B3LYP-D4/C-PCM predicts that the second transition state in the aqueous cleavage of the Si-N bond of Si(NH2)2(OH)-NH2 (a cluster model of silicon nitride) by HF2⁻ (3 further explicit waters, etchant at 1 mol/L, associative path; at this point: Si-N breaks) has a Si-N distance (bond to the leaving group) of 2.916 Å and a magnitude of the imaginary frequency of 80 cm-1.